Computed values

According to PBE+D3(BJ), monoclinic ordered W0.5Mo0.5S0.75Te1.25 (Pm, no. 6) ([100] axis strained uniaxially by +0.75%) has a hole mass (harmonic mean over directions) of 2.049 m_e, an energy relative to the unstrained cell of 0.520 meV/atom and a uniaxial stress, positive in tension of 1.133 GPa.
At the DFT (PBEsol) level, monoclinic Ge2HfN4 (Pm, no. 6) (remark: doubtful) shows a hole mass (harmonic mean over directions) of 1.326 m_e.
According to DFT (PBEsol), trigonal Al2InSb3 (P3m1, no. 156) has a hole mass (harmonic mean over directions) of 0.113 m_e, a shear modulus (Hill average) of 25.81 GPa, a Young's modulus (Hill average) of 66.03 GPa, an elastic constant C11 of 88.90 GPa and an elastic constant C12 of 32.68 GPa.
At the DFT (PBE) level, Mg3Zn2Cd3Te8 (Pm) shows a hole mass (harmonic mean over directions) of 0.265 m_e.